1. amorphous Ta2O5 with 4.7 OH groups/nm², surface Ta atom (bonded to 5 O, and to S of the adsorbate; 3.8 Å below the adsorbate-free surface's top heavy atom) beside intact adsorbed EtSH, coverage 0.79 per nm²: HSE06 ΔSCF on r2SCAN+rVV10 geometries (remark: its lab check passed, but had no case like this; one small patch, and a learned potential made the glass; the surface is metastable, as it has a lower form; less sure for a transition metal in a compound) core-level Ta 4f7/2 binding-energy shift (relative to the substrate's own line) -0.38 eV
2. hydroxylated hexagonal La2O3(0001), with 10.0 OH per nm², Ta atom (in C8H24N4Ta; bonded to 4 N, and to 2 O of the surface) of the adsorbed product of the step O-H* + Ta(NMe2)5 → O-Ta(NMe2)4* + HNMe2, coverage 0.83 per nm²: PBEsol ΔSCF on r2SCAN+rVV10 geometries (remark: not checked against measurements; one of several forms of this termination; the surface is metastable, as it has a lower form; the product may have lower forms; a little less sure, as it converged slowly; less sure for a transition metal in a compound) core-level Ta 4f7/2 binding-energy shift (relative to Ta bonded to 5 N in gaseous Ta(NMe2)5) -1.05 eV